| Crystal | System | Theory | Remark | Ti 2p3/2 CLS relative to the substrate component [eV] | Ti 2p3/2 XPS shift due to initial-state effects, measured from the substrate's own peak [eV] | Final-state contribution to the Ti 2p3/2 core-level shift relative to the substrate peak [eV] |
|---|---|---|---|---|---|---|
| TiN(111), with a full layer of O in the places of the next N, and H on one O in three | Ti atom (bonded to 4 Cl, and to O of the surface) of intact adsorbed TiCl4, coverage 1.08 per nm² | r²SCAN ΔSCF on r²SCAN+rVV10 geometries | its lab check passed, but had no case like this; an idealized termination; less sure for a transition metal in a compound | 1.45 | 1.58 | -0.13 |